LAK + Boltzmann transport with a constant relaxation time run on V3S (space group I-42m, No. 121), r²SCAN geometry (remark: the same calculation in r2SCAN missed its lab check on Hall coefficients for a constant mean free path) finished: ordinary low-field Hall coefficient RH for B ∥ a at 295 K (negative for electrons) = -4.25 ×10⁻¹⁰ m³/C, normal Hall coefficient at 295 K in a weak magnetic field parallel to c (negative for n-type conduction) = -1.24 ×10⁻¹⁰ m³/C, orientationally averaged weak-field ordinary Hall coefficient at 295 K = -3.25 ×10⁻¹⁰ m³/C
DFT (PBEsol) run on rutile TiO2 supercell (8 formula units) containing 1 oxygen vacancy and 2 La substituting for Ti, lowest-energy arrangement considered, 0% biaxial epitaxial strain, (110) film, SG P1 (remark: not checked against measurements; the rutile cell is partly reconstructed; for one orientation of the dopants) finished: minimum Γ-point optical phonon wavenumber (23-atom cell, without LO/TO splitting) = 86 1/cm, ω_max(Γ) (optical modes, 23-atom cell, no LO-TO splitting) = 837 1/cm
PBEsol ΔSCF on r²SCAN+rVV10 geometries run on hydroxylated α-Al2O3 (0001) facet with bridge-bonded OH at a surface concentration of 15.3/nm², surface O atom (bonded to H and 2 Al, and to Ti of the adsorbate; donating 2 H bonds to O; 0.1 Å below the adsorbate-free surface's top heavy atom) beside the adsorbed product of the step O-H* + O-TiCl3* → (O)2TiCl2* + HCl (earlier: TiCl4 binds at O-H and loses Cl as HCl), at a coverage of 0.73/nm² (remark: its lab check passed, but had no case like this; the product may have lower forms) finished: O 1s XPS peak position on a binding-energy scale zeroed at the adsorbate-free surface's vacuum level and calibrated with one measured line = 535.97 eV, O 1s core-level shift with respect to the substrate line = 1.63 eV
DFT (r2SCAN) run on Si (space group Fd-3m, No. 227), fully relaxed (111)[1-10] shear deformation finished: strain energy at 1.4% shear strain = 0.7 meV per atom, strain energy at 3.5% shear strain = 4.7 meV per atom, strain energy at 7% shear strain = 18.5 meV per atom, strain energy at 10.5% shear strain = 41.2 meV per atom, strain energy at 14% shear strain = 71.5 meV per atom, strain energy at 17.5% shear strain = 107.8 meV per atom
ωB97X-D3(BJ) run on gaseous ZnMe(CH2SiMe3)⁺, doublet, cation of: methyl(trimethylsilylmethyl)zinc finished: zero-point energy = 4.675 eV
PBE0-D3(BJ)//ωB97X-D3(BJ) run on Si(OH)⁺ formation from gas-phase SiH(OH) (e⁻ + SiH(OH) → Si(OH)⁺ + H + 2e⁻) (remark: not checked against measurements) finished: thermodynamic threshold (T = 0 K) = 9.75 eV
hybrid DFT (HSE06) run on vacancy–impurity complex Ge_B–V_N in 2D h-BN (free-standing monolayer) (remark: a lower bound, as the guest's own compounds aren't counted; not checked against measurements) finished: neutral defect formation energy (B-rich, Ge from diamond-structure Ge) = 5.75 eV, neutral defect formation energy (N-rich, Ge from diamond-structure Ge) = 5.75 eV
r²SCAN+rVV10 run on wurtzite-structure GaN containing 8.33 at.% zinc and 8.33 at.% tin relative to total cations, σ = 0, single SQS configuration, Ga40Zn4Sn4N48 finished: average effective coordination number of N = 4.0, mean interatomic distance from N to its bonded neighbors = 1.961 Å
DFT (r2SCAN) run on reduced-density amorphous InGaZnO4 (ρ = 5.24 g cm⁻³), O atom (bonded to 2 Ga and 1 Zn; 2.67 Å from the defect) at an O vacancy holding one H (charge +1; as H on metal; the missing O was bonded to 1 In and 2 Zn; nearest metals Zn at 1.8 Å, In at 2.2 Å, Zn at 2.9 Å, Ga at 3.1 Å and Ga at 3.2 Å) (remark: such values missed their lab check; a learned potential made the glass) finished: C_Q(¹⁷O) = -4.62 MHz, ηQ = 0.41
rev-vdW-DF2//r²SCAN+rVV10 run on a-HfO2 with 6.7 F/nm², ligand transfer F* + SiCl2(CH3)2 → Cl* + SiFCl(CH3)2, which hands Cl to a top Hf atom (originally bonded to 5 F and 1 O), A = 1.19 nm² per surface cell (remark: not checked against measurements; one patch of a glass that a learned potential made; the surface is metastable, as it has a lower form) finished: adsorption energy before reaction (negative if bound) = -0.81 eV, ΔE_rxn (separated reactants → separated products) = -0.17 eV, reaction energy with products still adsorbed, relative to the separated reactants = -0.57 eV, desorption energy of the volatile product = 0.41 eV
B2GP-PLYP-D3(BJ)//ωB97X-D3(BJ) run on gas-phase dissociative ionization e⁻ + YCl3(NHMe2) → YCl2(NHMe2) + Cl⁺ + 2 e⁻ (remark: not checked against measurements) finished: thermodynamic threshold (T = 0 K) = 18.65 eV
RPBE//rev-vdW-DF2 run on surface reaction SiH2Cl_ads → SiH2_ads + Cl_ads on NiSi(010) terminated by both Ni and Si atoms (axis convention b < a < c) (remark: not checked against measurements) finished: surface reaction energy ΔE, each adsorbate in its own cell = -0.59 eV
r²SCAN+rVV10 run on molybdenum cluster (n = 6) on a monolayer MoTe2 support, minimum-energy surface-parallel geometry (remark: the program warned about an electronic state) finished: shortest Mo-Mo internuclear distance in the cluster = 2.12 Å, closest contact with a surface Te atom = 2.69 Å, net atomic charge summed over the cluster, Bader method = 0.86 e, cluster net spin magnetic moment from Hirshfeld analysis = 0.8 μB, cluster–support adhesion energy, E_adh (gas-phase cluster fixed in the adsorbed geometry as reference, positive for binding) = 4.41 eV
unimolecular rate theory on r²SCAN-D4//PBE0-D3(BJ) run on gaseous CH3CH(CH3)CHC(CH3)CH3, 10 Pa in 100 Pa N2 (remark: the same calculation in ωB97M-V missed its lab check on main-group rates; faster routes may be missing) finished: log10 of the upper-bound overall first-order rate of one-step unimolecular decomposition in s⁻¹ at 100 °C = -16.6, log10 of the upper-bound overall first-order rate of one-step unimolecular decomposition in s⁻¹ at 200 °C = -9.0, log10 of the upper-bound overall first-order rate of one-step unimolecular decomposition in s⁻¹ at 300 °C = -4.0, log10 of the upper-bound overall first-order rate of one-step unimolecular decomposition in s⁻¹ at 400 °C = -0.5, minimum possible temperature for the overall single-step unimolecular decomposition rate to reach 0.01 s⁻¹ = 355 °C
RPBE run on Cl on the Sc sublattice at the Σ3 (112)[1-10] symmetric tilt GB of Cu3Au-structured Al3Sc, solute concentration at the boundary of 1 atom/1.64 nm² (remark: not checked against measurements) finished: segregation energy at the most stable site, relative to a substitutional site in bulk Al3Sc (negative = favorable segregation) = -1.53 eV
ωB97M-V//ωB97X-D3(BJ) run on the gas-phase dissociative electron attachment e⁻ + IrH2Cl2 → IrHCl2 + H⁻ (remark: not checked against measurements) finished: thermodynamic threshold (T = 0 K) = 1.94 eV
transition-state theory on HSE06-D3(BJ)//r²SCAN+rVV10 run on amorphous SiO2 with 4.1 OH per nm², carrying the product of O-H* + Mo(PhEt)2 → O-Mo(PhEt)(PhEt·H)*, reaction Mo(PhEt)(PhEt·H)* + H2 → MoH(PhEt)* + PhEt·H2, A = 1.45 nm², P = 10 Pa (remark: not checked against measurements; one patch of a glass that a learned potential made; the precursor's own reaction is doubtful; the slab has a lower form; with estimated vibrations) finished: −kB d ln k_des/d(1/T) of the gaseous product at 250 °C = 1.15 eV, log10[k_des(product) (s⁻¹)] at 250 °C = 7.3
scalar-relativistic Hartree-Fock run on single gas-phase pair of neutral Si and Cu atoms, lowest-lying state found, measured from the free-atom dissociation limit (remark: not checked against measurements) finished: interaction potential at an internuclear distance of 1.1 Å = 34.61 eV, interaction potential at an internuclear distance of 1.2 Å = 22.27 eV, interaction potential at an internuclear distance of 1.3 Å = 14.50 eV, interaction potential at an internuclear distance of 1.4 Å = 9.429 eV, interaction potential at an internuclear distance of 1.5 Å = 6.025 eV, interaction potential at an internuclear distance of 1.6 Å = 3.711 eV
r²SCAN on HSE06 geometries run on wurtzite GaN, antisite Ga on the N sublattice, charge 0, spin 1, about C3v symmetry, nucleus: Ga with 3 N at 1.96 to 1.97 Å and 1 Ga at 2.22 Å, 2.22 Å from the atom with the most spin finished: ⁶⁹Ga quadrupolar coupling constant CQ = -23.4 MHz, ∫(ρ↑ − ρ↓) dV over the atom's Voronoi cell = 0.005 electrons
r²SCAN-D4//ωB97X-D3(BJ) run on gas-phase dissociative electron attachment e⁻ + Mg(NEt2)(OH) → Mg(OH)⁻ + NEt2 (remark: not checked against measurements) finished: thermodynamic threshold (T = 0 K) = 1.72 eV
r²SCAN+rVV10 run on polar Pca2_1 HfO2(111) slab between the (0001) faces of two ruthenium electrodes shorted together, 6 cation planes thick, hcp Ru strained to fit the film, abrupt single-domain model, polarization counted from cubic fluorite, polarized from bottom to top, with one O vacancy just above cation plane 1 from the bottom (by its place in the cubic fluorite), on a site that is fourfold in the bulk, one per 45 Å², neutral cell (remark: not checked against measurements) finished: distance from the vacancy to the nearest O atom after relaxation = 2.00 Å, distance from the vacancy to the nearest Hf atom after relaxation = 2.18 Å
DFT (PBEsol) run on ZrO2 (polar orthorhombic Pca2₁) doped with Mn on 3.12% of the cation sublattice and charge-balanced by vacancies on 1.56% of O sites, no applied stress, Zr31MnO63 quasirandom supercell (one configuration), homogeneous reversal via polar-spacer layer interchange (remark: not checked against measurements) finished: activation barrier for ferroelectric switching = 41.3 meV per formula unit, E_reversed − E_initial (dopants fixed in place) = 18.2 meV per formula unit, switched charge density along c divided by two (Ps) = 51.0 μC/cm²
LC-ωPBE-D3(BJ)/SMD//B3LYP-D4 run on aqueous reaction of water with the GaAs model cluster GaCl2(H2O)-AsH2 that breaks the Ga–As bond, pure-water hydrolysis, 3 explicit water molecules added (remark: this method missed its lab check; the change with temperature is unreliable; the metal has fewer neighbors than in many solids, so may react far more easily than its film; the metal may hold too few waters; ωB97M-V's barriers on metals are below measured ones) finished: lg(k/s⁻¹) per bond from Eyring theory in pure H2O at 80 °C = 4.7, lg(k/s⁻¹) per bond from Eyring theory in pure H2O at 160 °C = 4.5
DFT (r2SCAN) run on one N atom replacing one O atom in amorphous Ga-Zn oxide (Ga:Zn atomic ratio 2:1), Ga–O bond distances of 1.89, 1.93 and 1.96 Å at this oxygen site before the defect is introduced (remark: a learned potential made the glass; not checked against measurements, and a related check on crystals missed; the RPA puts such levels lower in energy; one site in one model; includes a lasting rearrangement of the glass) finished: (−/+) level's depth below the conduction band minimum = 1.23 eV